[HSE06] 4H-SiC (P63mc), Sc on Si's site next to interstitial F, 4H polytype, charge -1, spin 1/2, on the quasi-cubic site of Si, about C1 symmetry (remark: this charge is never the stable one): net unpaired spin on all carbon atoms combined = 0.84 electrons, net unpaired spin on all fluorine atoms combined = 0.02 electrons, net unpaired spin on all scandium atoms combined = 0.10 electrons, net unpaired spin on all silicon atoms combined = 0.04 electrons